Calculated properties

Formula; Symmetry; Theory; Result
Ta2TiVN4; P4mm; r²SCAN+rVV10; E_form -1.4 eV atom⁻¹
NaAg₄Cl₅; I4/mmm; GFN1-xTB (tight binding); calculated smallest valence-to-conduction band gap at the same k-point 2.764 eV